DFT results

PBEsol predicts that arsenic substituting for silicon in GeSiW [I4mm] (on 1 of 9 sublattice sites) has an energy of substitution of 0.96 eV.

r²SCAN predicts that the (100) face of matlockite-type yttrium oxychloride (9.8-Å-thick slab) has a calculated direct band gap of 5.255 eV.

WC predicts that the (11-20) face of AgSeSnTe [R3m] (4.2-Å-thick slab) has an average DOS within approximately ±0.2 eV of the Fermi level of 0.608 states/eV per atom.

SevenNet-l3i5 (machine-learned potential) gives neutral antisite arsenic on the sodium sublattice in NaZnAs (sodium zinc arsenide) [P4/nmm] (24-atom supercell, elemental reference states) a formation energy of 1.95 eV.

PET-OMat-S (machine-learned potential) predicts that the (001) surface of VNbSe4 [P21/c] (11.5 Å film) has a specific surface energy of 0.49 J m-2.

PBE gives the (010) face of C3MoSi2 [Imm2] (4.8-Å-thick slab) a work function of 5.29 eV.

GLLB-SC gives the (100) face of GeSi3 [C2/m] (hydrogen-terminated film, 6.3 Å thick) a calculated direct band gap of 2.200 eV.

TPSS predicts that nitrogen substituting for carbon (site 1 of 4) in ZrTa7C8 (zirconium tantalum carbide) [P2/m] (6.25% N-doped) has an average DOS within approximately ±0.4 eV of the Fermi level of 0.295 states/eV per atom.